First-principles data

* Ba3NP [P6_3/mmc]: r2SCAN theoretical band gap 1.12 eV
* Mo3Ti [P4/mmm]: r2SCAN theoretical band gap 0.00 eV